DFT results

At the ωB97X-D3(BJ) level, gaseous NF2Br (name: bromodifluoroamine) shows a N Hirshfeld charge of 0.06 e, a partial charge per F atom (Hirshfeld) of -0.05 e and a Br Hirshfeld charge of 0.05 e.